Computed values

| Compound | Case | Functional | Strain energy per atom [meV/atom] | ⟨σ∥⟩ (tension positive) [GPa] |
|---|---|---|---|---|
| cubic ZnSe | (001) biaxial strain, ε = +1% | Stillinger-Weber (force field) | 1.319 | 0.937 |